First-principles data

Within r²SCAN ΔSCF, a Ga atom (neighbours O at 1.81, 1.81, 1.84 and 1.87 Å; nearest metal Zn at 2.81 Å) in amorphous oxide of Ga and Zn in the atomic ratio 1:1 (pristine, quenched model 8) (remark: not checked against measurements; a learned potential made the glass) is found to have a ΔE_B(Ga 2p) with respect to the pristine-film Ga average of -0.11 eV.